First-principles data

* amorphous WO3 with 4.1 OH/nm² (model of the native oxide on W), reaction MoCl5 → MoCl4* + Cl* at a full inhibitor layer of butylphosphonic acid (bound by BuPO3H2 + OH* → PC4H10O3* + H2O; 1.4 per nm²), 1.46 nm² cell: HSE06-D3(BJ)//r²SCAN+rVV10 (remark: not checked against measurements; in the adsorbed product the ligand only bridges to the surface; one patch of a glass that a learned potential made) ΔE, separated reactants → adsorbed products -0.81 eV
* SiH2N(CH3)2* → N(CH3)2* + SiH2* on the Si-terminated C49-TiSi2(021) surface (a < c < b): r²SCAN+rVV10//rev-vdW-DF2 (remark: not checked against measurements) reaction energy for separately adsorbed reactants and products -0.40 eV
* H-covered Si(110) surface, apart from the reacting sites, reaction InCl3(g) → InCl2* + Cl* (dissociative adsorption) at two bonded surface atoms (bare Si and bare Si), 1.25 nm² cell: r²SCAN+rVV10 (remark: not checked against measurements) reaction energy ΔE, separated reactants → product -3.09 eV
* the reaction CHCCH* → CHC* + CH* on Ir(111): rev-vdW-DF2 (remark: not checked against measurements) reaction energy for separately adsorbed reactants and products -0.10 eV
* β-Si3N4(0001) surface terminated with 6.0 OH nm⁻² and 6.0 NH nm⁻², reaction O-H* + SiMe2(NMe2)2 → O-SiMe2(NMe2)* + HNMe2 (SiMe2(NMe2)2 = bis(dimethylamino)dimethylsilane), 1.50 nm² cell: optB88-vdW//r²SCAN+rVV10 (remark: not checked against measurements; the slab has a lower form) ΔE, separated reactants → adsorbed products -2.15 eV, reaction energy from the separated reactants to the separated products -1.19 eV, byproduct desorption energy, E_des 0.96 eV
* the reaction CH3CHC(O)CHC* + O* → CH2CHC(O)CHC* + OH* on Ru(0001): optB88-vdW//rev-vdW-DF2 (remark: not checked against measurements) reaction energy for separately adsorbed reactants and products 0.38 eV
* α-AlF3(01-12) at the pentacoordinated surface site, ligand transfer F* + GeCl4 → Cl* + GeFCl3, which hands Cl to a top Al atom (originally bonded to 5 F), 1.92 nm² cell: ωB97M-V//r²SCAN+rVV10 (remark: not checked against measurements; the ligand ends on another atom) reaction energy from the separated reactants to the separated products 0.41 eV, reaction energy of the product desorption step 0.79 eV
* W(110) (clean surface), reaction MoCl5 → MoCl4* + Cl* at a full inhibitor layer of C6H6 (bound by C6H6 → C6H5* + ½ H2; 2.7 per nm²), less one molecule per cell,, 1.48 nm² cell: rev-vdW-DF2//r²SCAN+rVV10 (remark: not checked against measurements) ΔE, separated reactants → adsorbed products -5.39 eV
* the reaction Co(CO)3(NO)* → Co(CO)2(NO)* + CO* on Al/Co-terminated CoAl(110): RPBE//rev-vdW-DF2 (remark: this method puts whole depositions too far uphill) reaction energy for separately adsorbed reactants and products -1.84 eV
* CH3NHCHCH2* → CH3NHCCH2* + H* on Co(0001): RPBE//rev-vdW-DF2 (remark: not checked against measurements) reaction energy for separately adsorbed reactants and products 0.00 eV
* scission of surface-bound Mo(PF2)2(PF3)3 into surface-bound Mo(PF2)(PF3)3 and PF2 on Mo(110): optB88-vdW//rev-vdW-DF2 (remark: this method puts whole depositions too far uphill; a bond is so stretched that an adsorbate may be little more than its pieces) reaction energy for separately adsorbed reactants and products -0.09 eV
* the reaction Rh(CH2CHCHCH2)* → Rh(CH2CHCHCH)* + H* on Rh(111): rev-vdW-DF2 (remark: this method puts whole depositions too far uphill) reaction energy for separately adsorbed reactants and products -0.21 eV